Calculated properties

MgBeC (space group #194)
functional: r2SCAN+rVV10
magnetization M: 0.0 Bohr magnetons per atom

MnO2 (space group #10)
functional: r2SCAN+U
magnetization M: 0.5 Bohr magnetons per atom

CuNb2O6 (space group #14)
functional: r²SCAN
remark: the magnetic order is undecided
magnetization M: 0.0 Bohr magnetons per atom

Li3Fe3Te2O12 (space group P1)
functional: r²SCAN
magnetization M: 0.0 Bohr magnetons per atom

ZrIrSn (space group #216)
functional: r²SCAN
magnetization M: 0.0 Bohr magnetons per atom

Sc5Pd2Pt8Al5 (space group #87)
functional: GGA-PBE
magnetization M: 0.0 Bohr magnetons per atom

chalcopyrite BeSiAs2 (space group #122)
functional: r2SCAN+rVV10
magnetization M: 0.0 Bohr magnetons per atom

AgHg2InSe4 (space group #82)
functional: r2SCAN+rVV10
magnetization M: 0.0 Bohr magnetons per atom